DFT-PBEsol run on CaF2-type NiSi₂(111) slab, 18.7 Å film finished: average nearest-neighbor distance ⟨dNN⟩ = 2.323 Å, z_max − z_min of the slab's atomic positions = 16.91 Å, minimum interatomic distance = 2.296 Å
DFT-r2SCAN run on trigonal C₂Si(112̄0) slab in P3m1, 7.3 Å film finished: average nearest-neighbor distance ⟨dNN⟩ = 1.663 Å, z_max − z_min of the slab's atomic positions = 6.196 Å, minimum interatomic distance = 1.416 Å
DFT-PBE run on FeB-type LaSi in Pnma, (010) surface, 6.0 Å film finished: average nearest-neighbor distance ⟨dNN⟩ = 2.775 Å, z_max − z_min of the slab's atomic positions = 4.096 Å, minimum interatomic distance = 2.408 Å
DFT-r2SCAN run on In₆Te₃SeS₂, two-dimensional crystal finished: average nearest-neighbor distance ⟨dNN⟩ = 2.658 Å, vertical distance between the top and bottom atoms = 5.792 Å, cell length a = 4.143 Å, unit cell dimension b = 21.37 Å, average distance d_avg from Se to the 3 nearest atoms = 2.671 Å, average distance d_avg from S to the 3 nearest atoms = 2.559 Å
DFT-PBE run on marcasite FeTe₂(001) slab, 3.9 Å film (remark: doubtful) finished: average nearest-neighbor distance ⟨dNN⟩ = 2.412 Å, z_max − z_min of the slab's atomic positions = 2.577 Å, minimum interatomic distance = 2.412 Å
DFT-PBE run on orthorhombic FeCoB₂(010) slab in Amm2, 4.3 Å film finished: average nearest-neighbor distance ⟨dNN⟩ = 1.933 Å, z_max − z_min of the slab's atomic positions = 2.831 Å, minimum interatomic distance = 1.769 Å
DFT-PBEsol run on monoclinic TaMoGe₂Si₂(100) slab in C2/m, 4.1 Å film finished: average nearest-neighbor distance ⟨dNN⟩ = 2.536 Å, z_max − z_min of the slab's atomic positions = 3.034 Å, minimum interatomic distance = 2.501 Å
DFT-PBEsol run on L12 CuAu₃(111) slab, 4.6 Å film finished: average nearest-neighbor distance ⟨dNN⟩ = 2.709 Å, z_max − z_min of the slab's atomic positions = 2.449 Å, minimum interatomic distance = 2.709 Å
PBE+D3(BJ) run on rhombohedral SnZnSe₂ in R3m, two-dimensional crystal, 2 layers finished: average nearest-neighbor distance ⟨dNN⟩ = 2.566 Å, vertical distance between the top and bottom atoms = 12.76 Å, mean interlayer spacing ⟨d⟩ = 7.876 Å
DFT-PBE run on rhombohedral InAlSbBi(112̄0) slab in R3m, 4.6 Å film finished: average nearest-neighbor distance ⟨dNN⟩ = 2.730 Å, z_max − z_min of the slab's atomic positions = 2.974 Å, minimum interatomic distance = 2.677 Å
DFT-PBEsol run on rhombohedral TiTaC₂(112̄0) slab in R3̄m, 6.2 Å film finished: average nearest-neighbor distance ⟨dNN⟩ = 2.079 Å, z_max − z_min of the slab's atomic positions = 4.616 Å, minimum interatomic distance = 2.042 Å
DFT (LDA) run on cubic Pd₃In(111) slab in Pm3̄m, 4.5 Å film finished: average nearest-neighbor distance ⟨dNN⟩ = 2.720 Å, z_max − z_min of the slab's atomic positions = 2.422 Å, minimum interatomic distance = 2.698 Å
DFT-PBE run on TiMoGe2Si2 in F222, (110) surface, 4.2 Å film finished: average nearest-neighbor distance ⟨dNN⟩ = 2.580 Å, z_max − z_min of the slab's atomic positions = 3.205 Å, minimum interatomic distance = 2.534 Å
DFT-PBE run on AuSn₄, (001)-oriented film, about 10 Å thick, with Sb for the outermost Sn finished: average nearest-neighbor distance ⟨dNN⟩ = 2.836 Å, vertical distance between the top and bottom atoms = 8.774 Å, first-neighbor distance from a substitutional site to the film's host atoms = 2.758 Å
DFT-PBE run on trigonal PtNiAl₃(112̄0) slab in P3m1, 4.1 Å film finished: average nearest-neighbor distance ⟨dNN⟩ = 2.492 Å, z_max − z_min of the slab's atomic positions = 2.176 Å, minimum interatomic distance = 2.476 Å
DFT-PBEsol run on CaLi2, (10-10) film, about 11 Å thick, with Sr for the outermost Ca finished: average nearest-neighbor distance ⟨dNN⟩ = 3.160 Å, vertical distance between the top and bottom atoms = 9.187 Å, first-neighbor distance from a substitutional site to the film's host atoms = 3.553 Å